Computed values

formula	symmetry	case	experiment	theory	remark	result
SnTiCa2O6	Fm-3m	-	-	LAK	doubtful: the cell is unstable against strain in DFT	compression modulus 181 GPa
TiVCN	R3m	[0001] axis strained by +2.4%, remaining dimensions unchanged	-	WC	-	density of states N(E) averaged over approximately EF ± 0.2 eV 0.433 states/eV per atom; mean Fermi velocity ⟨vF⟩ 4.079 10⁵ m/s
TeSeO6	Pmma	lattice fixed to that of WSeO6	-	PBE	-	computed bandgap 0.00 eV
Ti4NbN5	C2/m	+1.5% biaxial strain in the (100) plane	-	GFN1-xTB (tight binding)	-	E(ε) − E(0) 5.108 meV atom⁻¹; mean biaxial stress (tension positive) 6.035 GPa
WTa3O8	P2/m	-	-	SevenNet-l3i5 (machine-learned potential)	doubtful: it relaxed to a cell whose proportions differ from the given one's by over 8%	average volume per atom 12.2 Å^3/atom
Mn4Cu3CaO12	Im-3	-	-	r2SCAN	-	net magnetic moment μ 0.75 μ_B/atom
rock-salt PbSe	Fm-3m	-1% biaxial strain in the (111) plane	unstrained PbSe (NaCl type, Fm-3m): zone-centre TO phonon = 44 cm⁻¹ (77 K)	PET-OMAD-S (machine-learned potential)	without LO-TO splitting	highest Γ-point phonon frequency 56 cm⁻¹
Cd7HgS6Te2	P3m1	-	-	PBEsol	-	cell parameter a 4.238 Å; unit cell dimension c 27.83 Å; ρ_calc 5.506 g/cc; average distance from each atom to its closest neighbor 2.560 Å; shortest Cd nearest-neighbour distance 2.506 Å; first-shell Cd bond distance (max.) 2.821 Å
ZrHf2S5Se	P3m1	-0.75% (0001) biaxial strain	-	optB88-vdW	-	computed direct gap Eg,dir 1.087 eV
HfTiO4	I41/amd	on the lattice of HfSiO4	HfTiO4 (orthorhombic, Pbcn): refractive index = 2.08 (film, at 550 nm, as deposited, XPS Hf:Ti 0.48:0.52)	PBEsol	-	lowest optical phonon frequency at Γ (imaginary shown as negative) -135.1 cm⁻¹; ⟨ε∞⟩ 5.005; isotropically averaged refractive index n(λ → ∞) 2.237; birefringence (ne − no) 0.179
ZrS2	-	isolated sheet	-	PBE0@PBE	-	ionization potential 7.35 eV
PtHfSe3Te	-	isolated sheet, under an in-plane biaxial strain of -0.8%	-	PBEsol	doubtful	density of states N(E) averaged over approximately EF ± 0.2 eV 0.178 states/eV per atom